First-principles data

We ran PBEsol on a neutral vacancy on the silicon sublattice (site 2 of 2) in 6R-CaSi2 [R-3m, #166] (24-atom cell, Ca-rich) and found that its formation energy is 1.75 eV.